rev-vdW-DF2 predicts that an adlayer of C2H5 on Al-terminated D023-ZrAl3(110) (1.47 nm² cell) (remark: the surface itself rearranges; may be far too high, as forms that rebuild the surface were set aside) has a work function (7.5 per nm²) of 4.32 eV and a mean Bader charge per adsorbate (7.5 per nm²) of -0.70 e.
rev-vdW-DF2//r²SCAN+rVV10 predicts that the reaction F(g) → F(surface) on initially bare Rh(100), after adsorbing 3.5 F per nm² (1.15 nm² cell) (remark: r2SCAN+rVV10 missed its lab check) has a mean reaction energy (from zero up to this coverage) of -4.02 eV.
r²SCAN + Kubo-Greenwood on PBEsol geometries gives Nb randomly substituted for Al in NiAl in Pm-3m (11.8 per 100 lattice sites, or 24% of the Al sites, begun with parallel moments, atoms at rest, averaged over directions) (remark: this functional tends to overestimate metals' moments) a residual resistivity of one spin channel alone (spin parallel to the starting moments) of 230 μΩ cm and a residual resistivity of one spin channel alone (spin antiparallel to the starting moments) of 220 μΩ cm.
optB86b-vdW on r²SCAN geometries gives Os impurity in ScAl in Pm-3m (rich limits set by the pure elements or spontaneous vacancies, ignoring other compounds) (remark: the same calculation in r2SCAN missed its lab check) an equilibrium activation energy of diffusion by Al vacancies, from its most stable site (Sc-rich) of 3.22 eV and an equilibrium activation energy of diffusion by Al vacancies, from its most stable site (Al-rich) of 4.17 eV.
transition-state theory on r²SCAN+rVV10 gives the reaction N-H* + Zr(OMe)4 → N-Zr(OMe)3* + MeOH (first ligand exchange) on (0001) surface of β-Si3N4 covered with NH2 (6.0 nm⁻²) and NH (6.0 nm⁻²) (1.50 nm² cell) (remark: this method missed its lab check on barriers; the products lie above the transition state) a log10 of the rate constant of crossing the barrier in s⁻¹ (from the adsorbed state, 100 °C) of 3.7, a log10 of the rate constant of crossing the barrier in s⁻¹ (from the adsorbed state, 200 °C) of 5.5, a log10 of the rate constant of crossing the barrier in s⁻¹ (from the adsorbed state, 300 °C) of 6.7 and a log10 of the rate constant of crossing the barrier in s⁻¹ (from the adsorbed state, 400 °C) of 7.5.
r2SCAN predicts that the 180° domain wall parallel to (11-20) in AgI (wurtzite, P6_3mc) (the armchair inversion boundary) (remark: not checked against measurements; the functionals may have ended in unlike forms of the wall) has a wall energy of 26.4 mJ/m².
HSE06 on r²SCAN+rVV10 geometries predicts that polar o-Hf0.5Zr0.5O2 with 6.25% of the cations replaced by Ca and 3.12% of the O sites left vacant as compensation ((111) film at 0% biaxial strain, one quasi-random Hf15Zr15Ca2O62 cell) (remark: not checked against measurements) has a computed band gap (counting any defect levels) of 5.09 eV.
DD-r²SCAN predicts that an Os_Ti center in rutile TiO2 in P42/mnm (net spin 2 μB at charge +2 and 3 μB at charge +1) (remark: depends on the cell's size) has a mass-weighted displacement ΔQ between the charge states (+2/+1) of 1.53 amu^½ Å and a largest displacement of an atom between the charge states (+2/+1) of 0.08 Å.